First-principles data

ScV2O6 (scandium vanadium oxide) (#8) by r2SCAN+U => bulk modulus 139 GPa
Zr3ZnN (zirconium zinc nitride) (#63) by r²SCAN => shear modulus 84 GPa, Young's modulus 210 GPa